Task: estimate the r²SCAN result for Ru substitution for Al at the coincidence-lattice interface between RhAl(110) and O-terminated α-quartz SiO2(0001) (minimum-energy site, areal solute density 1/1.25 nm⁻², commensurate 10:6 surface cells, θ = 0°, ε(SiO2) = 0.9%, -1.1%) (remark: an idealized interface, with no sites tried inside the SiO2; the partner has distorted).
Answer: shortest Ru–O interatomic distance involving the solute 2.04 angstrom, shortest Ru–Rh interatomic distance involving the solute 2.56 angstrom, shortest Ru–Al interatomic distance involving the solute 2.80 angstrom, Bader charge of solute Ru 0.33 e, local magnetic moment of the Ru solute from Hirshfeld analysis 0.87 Bohr magnetons and ruthenium solute atomic volume from Voronoi analysis 13.3 Å^3